Simulation summary

| Formula | Space group | Case | Method | Remark | Result |
|---|---|---|---|---|---|
| iron telluride (FeTe) | Cmme | double counting: fixed, bands: r2scan, kelvin: 600 | r2SCAN+DMFT at 600 K with a fixed double counting, paramagnetic, with an assumed rate for phonons | - | electrical resistivity at 600 K from dynamical mean-field theory 503 uOhm cm |
| Y11Fe12C18 | I-43m | double counting: fixed, bands: r2scan, kelvin: 600 | r2SCAN+DMFT at 600 K with a fixed double counting, paramagnetic, with an assumed rate for phonons | - | electrical resistivity at 600 K from dynamical mean-field theory 248 uOhm cm |
| rutile-type chromium dioxide | - | double counting: following, bands: r2scan, kelvin: 600 | r2SCAN+DMFT at 600 K, paramagnetic, with an assumed rate for phonons | - | electrical resistivity at 600 K from dynamical mean-field theory 542 uOhm cm; thermopower at 600 K from DMFT 11 μV/K |
| Co2Pt | Cmcm | double counting: fixed, bands: r2scan, kelvin: 600 | r2SCAN+DMFT at 600 K with a fixed double counting, paramagnetic, with an assumed rate for phonons | - | electrical resistivity at 600 K from dynamical mean-field theory 29 uOhm cm |
| Mn5Fe2H13 | R3 | double counting: fixed, bands: r2scan, kelvin: 600 | r2SCAN+DMFT at 600 K with a fixed double counting, paramagnetic, with an assumed rate for phonons | - | electrical resistivity at 600 K from dynamical mean-field theory 840 uOhm cm; S(600 K) from paramagnetic DMFT -109 μV/K |
| Fe5O8 | P4332 | double counting: following, bands: pbesol, kelvin: 600 | PBEsol+DMFT at 600 K, paramagnetic, with an assumed rate for phonons | - | electrical resistivity at 600 K from dynamical mean-field theory 575 uOhm cm; thermopower at 600 K from DMFT 54 μV/K |
| FeNiB2 | Pmc21 | double counting: fixed, bands: r2scan, kelvin: 600 | r2SCAN+DMFT at 600 K with a fixed double counting, paramagnetic, with an assumed rate for phonons | - | electrical resistivity at 600 K from dynamical mean-field theory 211 uOhm cm |
| Th2Mn6NiPtP24 | R-3 | double counting: fixed, bands: r2scan, kelvin: 600 | r2SCAN+DMFT at 600 K with a fixed double counting, paramagnetic, with an assumed rate for phonons | with mostly assumed scattering | electrical resistivity at 600 K from dynamical mean-field theory 336 uOhm cm; thermopower at 600 K from DMFT 97 μV/K |
| Mn2GeN3 | Cmc2_1 | double counting: fixed, bands: r2scan, kelvin: 600 | r2SCAN+DMFT at 600 K with a fixed double counting, paramagnetic, with an assumed rate for phonons | - | electrical resistivity at 600 K from dynamical mean-field theory 401 uOhm cm; S(600 K) from paramagnetic DMFT 18 μV/K |
| CuRu2O4 | Fd-3m | double counting: following, bands: r2scan, kelvin: 600 | r2SCAN+DMFT at 600 K, paramagnetic, with an assumed rate for phonons | - | electrical resistivity at 600 K from dynamical mean-field theory 186 uOhm cm |
| Cu3NiO6 | Cmmm | - | r2SCAN+DMFT at 600 K, paramagnetic, with an assumed rate for phonons | with mostly assumed scattering | electrical resistivity at 600 K from dynamical mean-field theory 81 uOhm cm; thermopower at 600 K from DMFT -3 μV/K |
| V2Mn5Co2Ga3 | I4mm | double counting: fixed, bands: r2scan, kelvin: 600 | r2SCAN+DMFT at 600 K with a fixed double counting, paramagnetic, with an assumed rate for phonons | - | electrical resistivity at 600 K from dynamical mean-field theory 199 uOhm cm; thermopower at 600 K from DMFT 9 μV/K |
| SrLaRh2O6 | Pmn2_1 | double counting: following, bands: r2scan, kelvin: 600 | r2SCAN+DMFT at 600 K, paramagnetic, with an assumed rate for phonons | with mostly assumed scattering | electrical resistivity at 600 K from dynamical mean-field theory 375 uOhm cm; thermopower at 600 K from DMFT 84 μV/K |
| Fe3Al2B2 | Cmmm | - | r2SCAN+DMFT at 600 K with a fixed double counting, paramagnetic, with an assumed rate for phonons | - | electrical resistivity at 600 K from dynamical mean-field theory 104 uOhm cm |
| Mg2MnCu3Sb3 | Imm2 | double counting: fixed, bands: r2scan, kelvin: 600 | r2SCAN+DMFT at 600 K with a fixed double counting, paramagnetic, with an assumed rate for phonons | - | electrical resistivity at 600 K from dynamical mean-field theory 311 uOhm cm |
| Ca122 (CaFe2As2) | P-3m1 | double counting: fixed, bands: r2scan, kelvin: 600 | r2SCAN+DMFT at 600 K with a fixed double counting, paramagnetic, with an assumed rate for phonons | - | electrical resistivity at 600 K from dynamical mean-field theory 369 uOhm cm; thermopower at 600 K from DMFT -16 μV/K |
| TiVFe4Ge2 | R-3m | double counting: fixed, bands: r2scan, kelvin: 600 | r2SCAN+DMFT at 600 K with a fixed double counting, paramagnetic, with an assumed rate for phonons | - | electrical resistivity at 600 K from dynamical mean-field theory 371 uOhm cm |
| CoFe4Te4 | Pmm2 | double counting: fixed, bands: r2scan, kelvin: 600 | r2SCAN+DMFT at 600 K with a fixed double counting, paramagnetic, with an assumed rate for phonons | - | electrical resistivity at 600 K from dynamical mean-field theory 353 uOhm cm; S(600 K) from paramagnetic DMFT -17 μV/K |
| Fe4Ni3 | P-1 | - | r2SCAN+DMFT at 600 K with a fixed double counting, paramagnetic, with an assumed rate for phonons | - | electrical resistivity at 600 K from dynamical mean-field theory 76 uOhm cm; S(600 K) from paramagnetic DMFT 0.0 μV/K |
| Mn3Te | Pmmn | double counting: fixed, bands: r2scan, kelvin: 600 | r2SCAN+DMFT at 600 K with a fixed double counting, paramagnetic, with an assumed rate for phonons | - | electrical resistivity at 600 K from dynamical mean-field theory 358 uOhm cm; S(600 K) from paramagnetic DMFT -7 μV/K |
| Mg2OsTcO6 | R3 | double counting: following, bands: r2scan, kelvin: 600 | r2SCAN+DMFT at 600 K, paramagnetic, with an assumed rate for phonons | - | electrical resistivity at 600 K from dynamical mean-field theory 234 uOhm cm; thermopower at 600 K from DMFT 16 μV/K |
| Hf2TaCo20B6 | Fm-3m | double counting: fixed, bands: r2scan, kelvin: 600 | r2SCAN+DMFT at 600 K with a fixed double counting, paramagnetic, with an assumed rate for phonons | - | electrical resistivity at 600 K from dynamical mean-field theory 101 uOhm cm |
| Ba2Mn3GaGeAs3 | P1 | double counting: fixed, bands: r2scan, kelvin: 600 | r2SCAN+DMFT at 600 K with a fixed double counting, paramagnetic, with an assumed rate for phonons | - | electrical resistivity at 600 K from dynamical mean-field theory 984 uOhm cm; S(600 K) from paramagnetic DMFT 9 μV/K |
| Cr3N2 | I4/mmm | double counting: following, bands: r2scan, kelvin: 600 | r2SCAN+DMFT at 600 K, paramagnetic, with an assumed rate for phonons | - | electrical resistivity at 600 K from dynamical mean-field theory 137 uOhm cm; thermopower at 600 K from DMFT -5 μV/K |